Simulation summary

With ωB97M-V//ωB97X-D3(BJ), we obtain for the gas-phase dissociative electron attachment e⁻ + CoMe(CO) → Co(CO)⁻ + CH3 (remark: not checked against measurements; spin-contaminated) a reaction threshold energy from thermochemistry at 0 K of 2.19 eV.
With rev-vdW-DF2, we obtain for AlH(CH3) adsorbate on RuAl(100), Al-terminated a smallest bond length between Al of the adsorbate and Ru of the surface of 2.49 Å, a shortest Al_ads–Al_surf distance of 2.56 Å, a smallest bond length between H of the adsorbate and Al of the surface of 1.77 Å, an Al–C bond length in the adsorbate of 1.97 Å, a C–H bond length in the adsorbate of 1.10 Å and an Al–H bond length in the adsorbate of 1.77 Å.
With transition-state theory on optB88-vdW//r2SCAN+rVV10, we obtain for the reaction O-H* + Ru(EtCp)2 → O-Ru(EtCp)* + EtCpH (Ru(EtCp)2 = bis(ethylcyclopentadienyl)ruthenium) at a full inhibitor layer of butanethiol (bound by BuSH + OH* → C4H9S* + H2O; 3.1 per nm²) on amorphous Ta2O5 with 4.7×10¹⁴ OH/cm² (1.27 nm² cell, gas at 10 Pa) (remark: not checked against measurements; from a constrained structure, not a true saddle; one patch of a glass that a learned potential made; the slab has a lower form; with estimated vibrations) an Arrhenius parameter E_a for the rate constant from the adsorbed state at 250 °C of 1.41 eV, a log10(k/s⁻¹) from the adsorbed state at 250 °C of -1.5, a log10 of the reverse rate constant in s⁻¹ at 250 °C of 12.5 and a log10 of the reaction probability per impingement at T = 250 °C of -10.6.
Calculations on an O atom (bonded to 2 In and 1 Ga; 3.71 Å from the defect) at interstitial H (charge +1; as a hydroxyl; nearest metals Ga at 2.4 Å, In at 2.5 Å, Ga at 2.5 Å, Zn at 2.6 Å and Ga at 2.9 Å) in amorphous In-Ga-Zn oxide (In:Ga:Zn = 2:2:1) with DFT (r2SCAN) (remark: such values missed their lab check; a learned potential made the glass) yield a ¹⁷O NMR quadrupolar coupling parameter C_Q of 5.04 MHz and a η_Q of 0.72.
With DFT (r2SCAN), we obtain for cleavage on the (211) plane of Si in Fd-3m (a cut that shares one atomic plane's atoms between the two sides) (remark: this cut was chosen for its relaxed work, and a flat one may break fewer bonds) a number of broken bonds per unit area of 11.0 per nm².
With LAK on r2SCAN geometries, we obtain for an O atom (bonded to 2 Ga and 1 Zn at 1.82 to 2.04 Å) (the lower in coupling of 2 such) in amorphous In-Ga-Zn oxide (In:Ga:Zn = 1:3:6) (defect-free, quenched sample 1) (remark: such values missed their lab check; a learned potential made the glass) a ¹⁷O NMR quadrupolar coupling parameter C_Q of 4.61 MHz.
With PBE0-D3(BJ)//ωB97X-D3(BJ), we obtain for e + BOF → O + BF+ + 2e (dissociative ionization, gas phase) (remark: not checked against measurements) a reaction threshold energy from thermochemistry at 0 K of 18.30 eV.
With HSE06 ΔSCF on r2SCAN geometries, we obtain for an In atom (with a share of the trapped electrons; neighbours O at 2.19, 2.22, 2.25 and 2.42 Å; nearest metal In at 2.93 Å; 1.65 Å from the defect) at an O vacancy (charge 0; the missing O was bonded to 2 In and 1 Zn; nearest metals In at 1.6 Å, In at 1.7 Å, Zn at 2.2 Å, Ga at 3.2 Å and Zn at 3.3 Å) in amorphous InGaZnO4 of low density (5.24 g/cm³) (remark: not checked against measurements; a learned potential made the glass) an In 3d BE shift vs. mean In BE of the defect-free film of 0.04 eV.
With transition-state theory on optB88-vdW//r2SCAN+rVV10, we obtain for MoO2Cl2 adsorbed on a full inhibitor layer of hexamethyldisilazane (bound by SiMe3(NHSiMe3) + H* → SiC3H9* + SiC3H11N; 2.8 per nm²) on amorphous SiO2 with 4.1×10¹⁴ OH/cm² (1.45 nm² cell, gas at 10 Pa) (remark: not checked against measurements; one patch of a glass that a learned potential made; the slab has a lower form; with estimated vibrations) a log10 of the equilibrium site occupancy (fraction of sites) by the intact molecule at 400 °C, neglecting reactions of -9.3.
Calculations on H interstitial defect in amorphous Ga2O3 (180-atom sample no. 1) with DD-PBE0 + transition-state theory with r2SCAN prefactors (remark: a learned potential made the glass; the activation energy is too high, to judge by measurements) yield a log10 of the defect diffusion coefficient in cm²/s at 100 °C, with the Fermi level at the CBM and trapping at charge -1 of -31.3, a log10 of the defect diffusion coefficient in cm²/s at 200 °C, with the Fermi level at the CBM and trapping at charge -1 of -24.8, a log10 of the defect diffusion coefficient in cm²/s at 300 °C, with the Fermi level at the CBM and trapping at charge -1 of -20.5 and a log10 of the defect diffusion coefficient in cm²/s at 400 °C, with the Fermi level at the CBM and trapping at charge -1 of -17.5.
With PBEsol + Boltzmann transport with a constant relaxation time, we obtain for Li2AgPb in F-43m, #216 (r2SCAN structure) (remark: the same calculation in r2SCAN missed its lab check on Hall coefficients for a constant mean free path) an ordinary Hall coefficient R_0 in the weak-field limit at 295 K (negative for electron-like carriers) of 2.50 ×10⁻¹⁰ m³/C.
Calculations on Cu(100)-supported Pd6 cluster (unreacted with the surface) with DFT-PBEsol (remark: the same calculation in r2SCAN+rVV10 missed its lab check; a larger cell may hold a lower, longer shape) yield an energy of the heaped or upright form less the flat-lying form of 1.04 eV.
Calculations on the band of the umbrella of CH3 bonded to Ru and Si (2 modes per cell) at the reacting site before the step Cl* + SiMe3* → SiMe3Cl (earlier: SiMe3Cl dissociates at its bond to Cl) on bare Ru(0001) (1.0 nm² cell) with DFT-PBEsol (remark: such values missed their lab check in r2SCAN+rVV10) yield an intensity-weighted mean harmonic frequency of 1268 cm^-1.
Calculations on the reaction MoF6 → MoF5* + F* at a full inhibitor layer of acetic acid (bound by AcOH → C2H3O2* + ½ H2; 7.4 per nm²), less one molecule per cell, on clean W(110) (1.48 nm² cell) with optB88-vdW//r2SCAN+rVV10 (remark: not checked against measurements; the adsorbed precursor is ionized, so this holds only at about one per cell) yield a surface reaction barrier starting from the adsorbed state of 1.29 eV.
With optB88-vdW//rev-vdW-DF2, we obtain for Ta(HN(CH3)2)(N(CH3)2)3N adsorbed on N-terminated ε-TaN(10-11) (remark: the same calculation in rev-vdW-DF2 missed its lab check) an E_form using solid Ta and CH4, NH3 and H2 gases as references of 1.20 eV.
With harmonic transition-state theory on RPBE//rev-vdW-DF2, we obtain for the reaction Mo((CH3)3CN)2(N(CH3)2)N* → Mo((CH3)3CN)2N* + N(CH3)2* on Mo/N-terminated β-Mo2N(001) (remark: the program warned about an electronic state) a log₁₀ of the forward rate constant k_f (s⁻¹) at 200 °C of 7.7, a log₁₀ of the forward rate constant k_f (s⁻¹) at 300 °C of 8.7, a log₁₀ of the forward rate constant k_f (s⁻¹) at 400 °C of 9.5 and a log10 of the reverse rate constant in s⁻¹ at 300 °C, per site at unit coverages of 8.9.